{"compound": "OH-terminated amorphous SiO2 (4.1 OH nm⁻²)", "system": "MoCl5 adsorbed on a full inhibitor layer of methanesulfonic acid (bound by MeSO3H + OH* → CH3SO3* + H2O; 3.4 per nm²), 1.45 nm² cell", "method": "transition-state theory on r2SCAN+rVV10", "remark": "not checked against measurements; one patch of a glass that a learned potential made; the slab has a lower form; with estimated vibrations", "k_B T² d ln k_des/dT for molecular desorption at 400 °C [eV]": 0.72, "log10 A (s⁻¹), molecular desorption, 400 °C": 17.6, "common logarithm of k_des in s⁻¹ for the molecularly adsorbed species leaving intact at 250 °C": 10.6, "common logarithm of k_des in s⁻¹ for the molecularly adsorbed species leaving intact at 400 °C": 12.2, "common logarithm of k_des in s⁻¹ for the molecularly adsorbed species leaving intact at 550 °C": 13.2}
{"compound": "bare W(110)", "system": "MoO2Cl2 adsorbed on a full inhibitor layer of acetic acid (bound by AcOH → C2H3O2* + ½ H2; 7.4 per nm²), 1.48 nm² cell", "method": "transition-state theory on rev-vdW-DF2//r2SCAN+rVV10", "remark": "not checked against measurements; the adsorbed precursor is ionized, so this holds only at about one per cell; with estimated vibrations", "k_B T² d ln k_des/dT for molecular desorption at 400 °C [eV]": 0.58, "common logarithm of k_des in s⁻¹ for the molecularly adsorbed species leaving intact at 250 °C": 10.8, "common logarithm of k_des in s⁻¹ for the molecularly adsorbed species leaving intact at 400 °C": 12.1, "common logarithm of k_des in s⁻¹ for the molecularly adsorbed species leaving intact at 550 °C": 12.9}
{"compound": "bare ruthenium(0001)", "system": "bis(ethylcyclopentadienyl)ruthenium adsorbed on a full inhibitor layer of acetylacetone (enol) (bound by Hacac → C5H7O2* + ½ H2; 2.5 per nm²), 1.57 nm² cell", "method": "transition-state theory on r2SCAN+rVV10", "remark": "not checked against measurements; with estimated vibrations", "k_B T² d ln k_des/dT for molecular desorption at 250 °C [eV]": 0.83, "log10 A (s⁻¹), molecular desorption, 250 °C": 18.2, "common logarithm of k_des in s⁻¹ for the molecularly adsorbed species leaving intact at 150 °C": 8.3, "common logarithm of k_des in s⁻¹ for the molecularly adsorbed species leaving intact at 250 °C": 10.2, "common logarithm of k_des in s⁻¹ for the molecularly adsorbed species leaving intact at 350 °C": 11.5}
{"compound": "amorphous Al2O3 with 7.2 OH per nm²", "system": "MoO2Cl2 adsorbed on a full inhibitor layer of pyrrole (bound by pyrrole + OH* → C4H4N* + H2O; 2.7 per nm²), 1.11 nm² cell", "method": "transition-state theory on optB88-vdW//r2SCAN+rVV10", "remark": "not checked against measurements; one patch of a glass that a learned potential made; the slab has a lower form; with estimated vibrations", "k_B T² d ln k_des/dT for molecular desorption at 400 °C [eV]": 1.17, "common logarithm of k_des in s⁻¹ for the molecularly adsorbed species leaving intact at 250 °C": 6.4, "common logarithm of k_des in s⁻¹ for the molecularly adsorbed species leaving intact at 400 °C": 9.0, "common logarithm of k_des in s⁻¹ for the molecularly adsorbed species leaving intact at 550 °C": 10.5}
{"compound": "chlorinated monoclinic HfO2(-111), with 2.3 terminal Cl and 6.9 bridging Cl per nm²", "system": "bis(cyclopentadienyl)ruthenium adsorbed, 1.31 nm² cell", "method": "transition-state theory on r2SCAN+rVV10", "remark": "not checked against measurements; includes the strain of a crowded layer", "k_B T² d ln k_des/dT for molecular desorption at 250 °C [eV]": 0.41, "log10 A (s⁻¹), molecular desorption, 250 °C": 16.0, "common logarithm of k_des in s⁻¹ for the molecularly adsorbed species leaving intact at 150 °C": 11.1, "common logarithm of k_des in s⁻¹ for the molecularly adsorbed species leaving intact at 250 °C": 12.1, "common logarithm of k_des in s⁻¹ for the molecularly adsorbed species leaving intact at 350 °C": 12.7, "common logarithm of k_des in s⁻¹ for the molecularly adsorbed species leaving intact at 450 °C": 13.1}
{"compound": "a-Si3N4 with 4.3 NH2/nm² and 4.3 NH/nm²", "system": "AlCl3 adsorbed, 1.16 nm² cell", "method": "transition-state theory on r2SCAN+rVV10", "remark": "not checked against measurements; one patch of a glass that a learned potential made; the slab has a lower form", "k_B T² d ln k_des/dT for molecular desorption at 250 °C [eV]": 2.41, "log10 A (s⁻¹), molecular desorption, 250 °C": 17.0, "common logarithm of k_des in s⁻¹ for the molecularly adsorbed species leaving intact at 150 °C": -11.7, "common logarithm of k_des in s⁻¹ for the molecularly adsorbed species leaving intact at 250 °C": -6.2, "common logarithm of k_des in s⁻¹ for the molecularly adsorbed species leaving intact at 350 °C": -2.5, "common logarithm of k_des in s⁻¹ for the molecularly adsorbed species leaving intact at 450 °C": 0.2}
{"compound": "bare copper(111)", "system": "RuO4 adsorbed on a full inhibitor layer of benzotriazole (bound by benzotriazole → C6H4N3* + ½ H2; 4.7 per nm²), less one molecule per cell,, 1.48 nm² cell", "method": "transition-state theory on rev-vdW-DF2//r2SCAN+rVV10", "remark": "not checked against measurements; it binds more strongly between the inhibitors; the adsorbed precursor is ionized, so this holds only at about one per cell; with estimated vibrations", "k_B T² d ln k_des/dT for molecular desorption at 250 °C [eV]": 0.42, "common logarithm of k_des in s⁻¹ for the molecularly adsorbed species leaving intact at 150 °C": 10.4, "common logarithm of k_des in s⁻¹ for the molecularly adsorbed species leaving intact at 250 °C": 11.4, "common logarithm of k_des in s⁻¹ for the molecularly adsorbed species leaving intact at 350 °C": 12.0}
{"compound": "hydroxylated monoclinic ZrO2(-111) with 4.5 bridging OH nm⁻²", "system": "bis(tert-butylimido)bis(dimethylamido)molybdenum adsorbed, 1.33 nm² cell", "method": "transition-state theory on ωB97M-V//r2SCAN+rVV10", "remark": "not checked against measurements; includes a rearrangement of the surface", "k_B T² d ln k_des/dT for molecular desorption at 250 °C [eV]": 2.34, "common logarithm of k_des in s⁻¹ for the molecularly adsorbed species leaving intact at 150 °C": -3.4, "common logarithm of k_des in s⁻¹ for the molecularly adsorbed species leaving intact at 250 °C": 2.0, "common logarithm of k_des in s⁻¹ for the molecularly adsorbed species leaving intact at 350 °C": 5.6, "common logarithm of k_des in s⁻¹ for the molecularly adsorbed species leaving intact at 450 °C": 8.2}
{"compound": "bare TiN(100) surface", "system": "RuO4 adsorbed on a full inhibitor layer of isopropanol (bound by iPrOH → C3H7O* + ½ H2; 5.0 per nm²), 1.78 nm² cell", "method": "transition-state theory on r2SCAN+rVV10", "remark": "not checked against measurements; with estimated vibrations", "k_B T² d ln k_des/dT for molecular desorption at 250 °C [eV]": 5.01, "log10 A (s⁻¹), molecular desorption, 250 °C": 17.8, "common logarithm of k_des in s⁻¹ for the molecularly adsorbed species leaving intact at 150 °C": -42.0, "common logarithm of k_des in s⁻¹ for the molecularly adsorbed species leaving intact at 250 °C": -30.5, "common logarithm of k_des in s⁻¹ for the molecularly adsorbed species leaving intact at 350 °C": -22.8}
{"compound": "bare molybdenum(110)", "system": "H2 adsorbed on a full inhibitor layer of methoxytrimethylsilane (bound by SiMe3(OMe) → SiC4H11O* + ½ H2; 2.6 per nm²), 1.54 nm² cell", "method": "transition-state theory on optB88-vdW//r2SCAN+rVV10", "remark": "r2SCAN+rVV10 missed its lab check on layers' densities and losses; the adsorbed molecule has a nearly broken bond", "k_B T² d ln k_des/dT for molecular desorption at 250 °C [eV]": 0.31, "common logarithm of k_des in s⁻¹ for the molecularly adsorbed species leaving intact at 150 °C": 10.9, "common logarithm of k_des in s⁻¹ for the molecularly adsorbed species leaving intact at 250 °C": 11.6, "common logarithm of k_des in s⁻¹ for the molecularly adsorbed species leaving intact at 350 °C": 12.1, "common logarithm of k_des in s⁻¹ for the molecularly adsorbed species leaving intact at 450 °C": 12.4}